compound	space group	case	method	remark	result
Hf–N bond scission by HF(aq) in the Hf(OH)₃-NH₂ cluster model of an oxidized Hf nitride surface	-	1 M etchant, 3 more waters treated explicitly, bond from the metal to the incoming group forms first	DLPNO-CCSD(T)/CBS//B3LYP-D4 plus ωB97M-V/SMD solvation	this method missed its lab check; the change with temperature is unreliable; the metal has fewer neighbors than in many solids, so may react far more easily than its film; the metal may hold too few waters; ωB97M-V's barriers on metals are below measured ones	log10 of the Eyring rate per bond in s⁻¹ (80 °C, 1 mol/L of etchant) 4.6
theta-Al2O3	C2/m	Hf on Al's site next to Mg on Al's site, charge +1, spin 1/2, on the Al site with 6 O at a mean 1.93 Å and the Al site with 6 O at a mean 1.93 Å, about C1 symmetry, nucleus: O with 2 Al at 1.73 Å and 1 Mg at 1.97 Å, 2.9 Å from the atom with the most spin	hybrid DFT (HSE06)	HSE06, which gave the structure, may spread the hole too far	principal ¹⁷O hyperfine value (smallest in size) 0.92 MHz; principal ¹⁷O hyperfine value (middle in size) 1.00 MHz; principal ¹⁷O hyperfine value (largest in size) -12.0 MHz; core-polarization part of the isotropic ¹⁷O hyperfine coupling 3.36 MHz
fcc Cu with Si at its Σ7 (111) twist grain boundary	-	with 0.86 solute atoms per square nanometre	DFT (PBEsol)	the same calculation in r2SCAN missed its lab check	segregation energy from its most stable site in bulk Cu (negative if bound) (most stable site) -0.12 eV
product complex of the gas-phase protonolysis WF₆ + CH₃C(O)OH → W(CH₃C(O)O)F₅ + HF	-	spin singlet	r2SCAN-D4//ωB97X-D3(BJ)	not checked against measurements	enthalpy at 298 K relative to the separated reactants 16.7 kJ/mol
the gas-phase dissociation Ti(OMe)4(OMe2) → Ti(OMe)4 + Me2O	-	-	PBE0-D3(BJ)//ωB97X-D3(BJ)	not checked against measurements	bond dissociation energy at 0 K 0.29 eV
the reaction MoBr* + H* → Mo* + HBr* on Si-terminated hexagonal MoSi2(10-11)	-	-	harmonic transition-state theory on rev-vdW-DF2	this method missed its lab check on barriers; the saddle is mainly another motion than the bond's breaking	log10 of the forward rate constant in s⁻¹ (200 °C, per site at unit coverages) -11.8; log10 of the forward rate constant in s⁻¹ (300 °C, per site at unit coverages) -7.2; log10 of the forward rate constant in s⁻¹ (400 °C, per site at unit coverages) -4.0; log10 of the backward rate constant in s⁻¹ (300 °C, per site at unit coverages) 11.6
Fe on Ga's site with added H near the interface of Al2O3 on GaN(0001)	-	Ga-face GaN(0001)/Al₂O₃, interface no. 1, 3.4 Å on the GaN side	DFT (r2SCAN)	one site in one model; shallow levels aren't counted; the passivant doesn't stay bonded at the defect; its depth differs with its charge	stable charge with the Fermi level at the VBM of GaN 1 e; stable charge with the Fermi level at the CBM of GaN 0.00 e
GaAs (001) (beta2(2x4) reconstruction, otherwise clean)	-	reaction C(CH3)3* → H* + CH2C(CH3)2(g) (β-hydride elimination; the group's β H atom goes to the Ga atom that bore the alkyl) at a threefold atom at the trench's edge and the dimer atom that it bears (Ga-C(CH3)3 and bare As), A = 2.55 nm² per surface cell	r2SCAN+rVV10	-	zero-point correction to the activation barrier -0.21 eV; zero-point correction to the reaction energy (to the separated products) -0.17 eV
one Cl atom on free-standing monolayer h-BN with a six-atom hole (one ring) whose 6 rim atoms each carry one H	-	-	transition-state theory on rev-vdW-DF2 on r2SCAN+rVV10 geometries	not checked against measurements; rough, by a factor of ten or more; no tunnelling	log10 of the rate of crossing the barrier through the sheet in s⁻¹ (from where it lands, 25 °C) 0.7; log10 of the rate of crossing the barrier through the sheet in s⁻¹ (from where it lands, 400 °C) 7.5
amorphous mixed oxide of indium, gallium and zinc in the atomic proportions 2:3:1	-	In atom (neighbours O at 2.18, 2.21, 2.23, 2.29 and 2.43 Å; H at 1.72 Å; nearest metal Ga at 3.04 Å; 1.72 Å from the defect) at interstitial H (charge -1; as H on metal; nearest metals In at 1.7 Å, In at 3.0 Å, Ga at 3.1 Å, Ga at 3.3 Å and Ga at 3.6 Å)	HSE06 on r2SCAN geometries	such values missed their lab check, which had only other elements; a learned potential made the glass; usually not the lowest form at this charge	quadrupole coupling C_Q of ¹¹⁵In -429 MHz; field-gradient asymmetry η 0.18
dissociation of adsorbed SiHCl₃ into adsorbed SiHCl₂ and Cl on the Si-terminated C54-TiSi₂(111) surface precovered with 4.4 CH₃CH(CH₃)O/nm²	-	in-plane cell area 1.36 nm²	optB88-vdW//rev-vdW-DF2	not checked against measurements; the surface itself rearranges; the layer rearranges into a lower form than its reference; the layer rearranges into a higher form than its reference, and a lower one may exist; an adsorbed state may be short-lived; the layer has a lower arrangement that the search missed; the search may have missed a lower arrangement of the layer	reaction energy (each species adsorbed separately) 0.67 eV
Ge(100)-(2×1), OH + H on every dimer, non-alternating (all OH on the same side of the dimer row)	-	reaction O-H* + SiCl4 → O-SiCl3* + HCl (first ligand exchange), A = 1.28 nm² per surface cell	ωB97M-V//r2SCAN+rVV10 with a CCSD(T) cluster correction	not checked against measurements	adsorption energy before reaction (negative if bound) -0.46 eV; reaction energy (from the separated reactants to the separated products) -0.74 eV; reaction energy (from the separated reactants to the adsorbed products, before desorption) -1.11 eV; desorption energy of the gaseous product 0.37 eV
wurtzite AlN	P63mc	C on N's site next to Ca on Al's site, charge +1, spin 1/2, about Cs symmetry, nucleus: N with 4 Al at 1.85 to 1.90 Å, 2.82 Å from the atom with the most spin, mean of 2 alike	hybrid DFT (HSE06)	this charge is never the stable one	isotropic ¹⁴N hyperfine coupling a 3.40 MHz; axial ¹⁴N hyperfine coupling b (A∥ = a + 2b) 3.43 MHz; quadrupole coupling eQVzz/h of ¹⁴N 0.14 MHz; field-gradient asymmetry η 0.51; net spin on the atom (in its Voronoi cell) 0.059 electrons; net s spin on the atom (in its PAW sphere) 0.002 electrons
α-cristobalite SiO2(101) with 4.9 single silanols per nm²	-	band of the O-H stretch of OH bonded to Si (one mode per cell) at the reacting site after the step O-HfBr3* + H → O-HfBr2* + HBr (earlier: HfBr4 binds at O-H and loses Br as HBr), 1.6 nm² cell	rev-vdW-DF2	the product may have lower forms	mean length of the stretching bonds 0.972 Å
clean (010) face of orthorhombic NiSi (Pnma, shortest axis b)	-	C atom (bonded to 3 C and O) of intact adsorbed tBuOH, adsorbate coverage of 0.89 per nm²	RPBE ΔSCF on r2SCAN+rVV10 geometries	not checked against measurements; the thin slab distorts; the surface is metastable, as it has a lower form	core-level C 1s binding-energy shift (relative to C bonded to O and 3 C in gaseous tBuOH, after adding the adsorbate-free surface's work function) -0.29 eV
pristine (111) facet of Ni	-	ordered monolayer of the thiol C10H5F17S (R-SH → RS* + ½ H2, R = 1H,1H,2H,2H-perfluorodecyl), molecules packed at 2.4 per nm², 1 to a cell	rev-vdW-DF2	this kind of calculation missed its lab check	monolayer thickness (from the uncoated surface's top atom to the molecules', not counting H) 10.4 Å
silicon (Si)	-	pair made of a substitutional Au dopant and a Fe interstitial defect, charge 0, spin 3/2, about Cs symmetry, nucleus: Si with 3 Si at 2.34 to 2.39 Å, 1 Au at 2.47 Å and 1 Fe at 2.57 Å, 2.57 Å from the atom with the most spin, mean of 2 alike	DD-PBE0 on HSE06 geometries	-	net spin on the atom (in its Voronoi cell) 0.004 electrons
amorphous mixed oxide of indium, gallium and zinc in the atomic proportions 2:1:3	-	In atom (neighbours O at 2.13, 2.19, 2.19, 2.22 and 2.23 Å; H at 1.97 Å; nearest metal Zn at 2.96 Å; 1.97 Å from the defect) at an O vacancy holding one H (charge +1; as H on metal; the missing O was bonded to 4 In; nearest metals In at 2.1 Å, In at 2.2 Å, In at 2.4 Å, In at 2.7 Å and Zn at 3.0 Å)	HSE06 ΔSCF on r2SCAN geometries	not checked against measurements; a learned potential made the glass; without the cell's charged background, about 0.2 eV higher per unit of positive charge	core-level In 3d binding-energy shift (relative to its element's mean in the defect-free film) -0.25 eV
gas-phase reaction WH(O)Cl₃ + H₂ → WH₂(O)Cl₂ + HCl	-	-	ωB97X-D3(BJ)	-	W-Cl distance (reacting bond in the first reactant) 2.27 Å; W-Cl Mayer bond order (reacting bond in the first reactant) 1.13; Hirshfeld charge on the W in the first reactant 0.64 e; H-H distance (reacting bond in the second reactant) 0.76 Å; H-H Mayer bond order (reacting bond in the second reactant) 1.00
single Ru adatom at an A step (with a square microfacet) of Au(111)	-	-	RPBE	the same calculation in r2SCAN+rVV10 missed its lab check on barriers; the adatom is metastable, as it's lower once it enters or rearranges the surface	hopping barrier on the upper terrace 0.185 eV; hopping barrier along the step's foot 0.638 eV; barrier for descending the step by a hop, from its upper edge 0.538 eV; Ehrlich-Schwoebel barrier by a hop (descent saddle less terrace saddle) 0.328 eV; barrier for descending the step by exchange, from its upper edge 0.005 eV; Ehrlich-Schwoebel barrier by exchange (descent saddle less terrace saddle) -0.205 eV
gaseous Ir(OMe)2	-	name: dimethoxoiridium	binary-encounter-Bethe (BEB) theory on G0W0 levels//ωB97X-D3(BJ)	not checked against measurements; a ground state's spin is unsure	electron-impact ionization rate coefficient (Maxwellian electrons, kT = 2 eV) 9.5e-16 m³/s; electron-impact ionization rate coefficient (Maxwellian electrons, kT = 3 eV) 5.7e-15 m³/s; electron-impact ionization rate coefficient (Maxwellian electrons, kT = 5 eV) 3e-14 m³/s; electron-impact ionization rate coefficient (Maxwellian electrons, kT = 10 eV) 1.3e-13 m³/s
rutile TiO2 with 1 Nd for Ti and 1 interstitial H in 16 formula units	-	lowest arrangement found, stress-free, space group P1, the ideal rutile cell's axes a ≤ b	DFT (PBEsol)	the same calculation in PBEsol on the r2SCAN+rVV10 structure missed its lab check; the rutile cell is partly reconstructed; the rutile cell can't hold a distortion that may lower it	optical permittivity along a 6.78; optical permittivity along b 6.74; optical permittivity along c 7.86
bare W(110)	-	band of the umbrella of CH3 bonded to C (one mode per cell) at the reacting site after the step EtSH → SEt* + H* (EtSH dissociates at a bond to H), 1.1 nm² cell	DFT (PBEsol)	not checked against measurements; the product may have lower forms	infrared intensity (per cell, field normal to the surface) 0.1 km/mol
Ti on Al's site in a stack of amorphous Al₂O₃ between Mo(110) electrodes with 6.2 more O per nm²	-	in a-Al₂O₃, 9.4 Å from the outermost atomic plane of the electrode at interface 2, coordinated by 4 O, 8.9×10¹³ cm⁻²	DFT (r2SCAN)	one site in one model; a level is partly filled, so the charge isn't a whole one	number of Bader electrons that the electrode gains from the defect 0.16; Bader charge of the Ti atom 2.06 e
a free-standing (011) film of 6 cation layers cut from polar orthorhombic (Pca21) HfO2	-	polar axis c, with 3 H2O taken up on each face and 1 × (H⁺ taken off on the positive face and H⁺ added on the negative face) per 37 Å² cell	LDA on r2SCAN+rVV10 geometries	not checked against measurements; the bare film is only metastable	energy change from the bare film (per cell, taking up H2O, negative if favorable) -12.049 eV
clean m-ZrO₂(1̄11)	-	C atom (bonded to H, N and 2 C; one of 2 alike) of intact adsorbed SiH3(NiPr2), adsorbate coverage of 0.75 per nm²	r2SCAN ΔSCF on r2SCAN+rVV10 geometries	its lab check passed, but had no case like this	core-level C 1s binding energy (from the vacuum level of the adsorbate-free surface, calibrated to one measured line) 290.25 eV
gaseous SbS	-	name: antimony monosulfide	binary-encounter-Bethe (BEB) theory on G0W0 levels//ωB97X-D3(BJ)	not checked against measurements	electron-impact ionization rate coefficient (Maxwellian electrons, kT = 2 eV) 8.1e-16 m³/s; electron-impact ionization rate coefficient (Maxwellian electrons, kT = 3 eV) 4.8e-15 m³/s; electron-impact ionization rate coefficient (Maxwellian electrons, kT = 5 eV) 2.3e-14 m³/s; electron-impact ionization rate coefficient (Maxwellian electrons, kT = 10 eV) 9.2e-14 m³/s
the reaction RuCl4* → RuCl3* + Cl* on Ru/Si-terminated CsCl-type RuSi(110) precovered with 16.5 Ru per nm²	-	0.97 nm² cell	harmonic transition-state theory on optB88-vdW//rev-vdW-DF2	the same calculation in rev-vdW-DF2 missed its lab check on clean surfaces' barriers; the program warned about an electronic state; an adsorbed state may be short-lived; it may split as it lands; may be too fast, as any rise to the separated fragments isn't counted	log10 of the forward rate constant in s⁻¹ (200 °C) 12.2; log10 of the forward rate constant in s⁻¹ (300 °C) 12.3; log10 of the forward rate constant in s⁻¹ (400 °C) 12.4
an O vacancy near the interface of Al2O3 on 4H-SiC(0001)	-	0.5 Å into the amorphous Al2O3 from interface 2, the C face, (000-1), of 4H-SiC against Al2O3, total charge +1, reaction: H in the O vacancy → the vacancy + H on a nearby anion	DFT (r2SCAN)	one path at one site in one model; the reactants have a lower arrangement; the products have a lower arrangement; only H's modes are counted; not checked against measurements	zero-point correction to the forward barrier (with hydrogen) -0.118 eV; zero-point correction to the forward barrier (with deuterium) -0.083 eV; zero-point correction to the reverse barrier (with hydrogen) -0.168 eV; zero-point correction to the reverse barrier (with deuterium) -0.119 eV; zero-point correction to the reaction energy (with hydrogen) 0.050 eV; zero-point correction to the reaction energy (with deuterium) 0.036 eV
cubic indium(III) oxide	-	N interstitial defect, net spin moment: 1 μB for charge +4, 0 μB for charge +3, metastable defect configuration for charge +3	DD-r2SCAN	the same atoms are lower as another defect; such values missed their lab check	emission width at 0 K (electron capture at charge +4) 0.58 eV
tantalum mononitride (TaN)	P6̄2m, No. 189	interstitial vanadium diffusion	PBEsol on r2SCAN geometries	not checked against measurements	migration barrier (within the (001) plane) 1.26 eV; migration barrier (in all three dimensions) 1.35 eV
α-quartz GeO2	P3121	Al on Ge's site next to Si on Ge's site, charge 0, spin 1/2, about C1 symmetry, nucleus: O with 1 Al at 1.72 Å and 1 Ge at 1.72 Å, 2.68 Å from the atom with the most spin	r2SCAN on HSE06 geometries	HSE06, which gave the structure, may spread the hole too far	quadrupole coupling eQVzz/h of ¹⁷O -4.80 MHz; net spin on the atom (in its Voronoi cell) 0.172 electrons